formula & symmetry & case & functional & electron affinity [eV] \\
\hline
MoCu$_2$Se$_4$ & - & point defect $\mathrm{W_{Mo}}$ in a sheet, 1 in 4 & DFT-LDA & 4.49 \\
Al$_3$GaAsSb$_3$ & P3m1 & (11$\bar{2}$0) face, 6.4 Å film & HSE06 hybrid DFT & 4.31 \\
GaIn$_3$PSb$_3$ & R3m & (11$\bar{2}$0) face, 4.4 Å film & DFT (PBEsol) & 3.76 \\
AcCN$_2$F & P2$_1$/m & (010) face, 12.3 Å film & r2SCAN+SOC & 0.83 \\
Rb2K2BeAs2 & - & (11-20) film, about 8 Å thick (on the ordered crystal's own axes), with Fe for the outermost Be & HSE06 hybrid DFT & 2.17 \\
potassium iododichloride (KICl$_2$) & C2/c & (001) face, 13.0 Å film & DFT-LDA & 4.21 \\
Ca$_5$S$_4$Se & C2/m & (100) face, 11.6 Å film & DFT (PBEsol) & 2.66 \\
cadmium monoxide (CdO) & Pm$\bar{3}$n & (110) face, 8.8 Å film & LAK & 4.74 \\
chalcopyrite CuBSe$_2$ & I$\bar{4}$2d & (110) face, 5.6 Å film & DFT (PBEsol) & 4.82 \\
Cs$_2$N$_3$Br & P4/mbm & (100) face, 12.5 Å film & HSEsol & 0.93 \\
BaSbAsO6 & P312 & (11-20) surface, 5.1 Å film & DFT-LDA & 4.36 \\
rubidium tetrabromoaurate(III) (RbAuBr$_4$) & P2$_1$/c & (001) face, 8.7 Å film & mBEEF & 5.30 \\
Ag2HgGeSeTe3 & Cm & (010) surface, 4.4 Å film & vdW-DF2 & 4.30 \\
manganese disulphide (MnS$_2$) & - & nanosheet & HISS & 5.16 \\
Zn$_2$Hg$_3$Te$_5$ & C2 & (100) face, 15.0 Å film & vdW-DF3-opt2 & 4.62 \\
Al$_2$In$_3$Sb$_5$ & R3m & (11$\bar{2}$0) face, 4.5 Å film & HSE06 hybrid DFT & 3.55 \\